crystal & symmetry & system & theory & remark & electron band mass [m0] \\
\hline
tetragonal KMg4PAs2 & P4/mmm, tetragonal & at 2 GPa & DFT-PBEsol & doubtful & 0.30 \\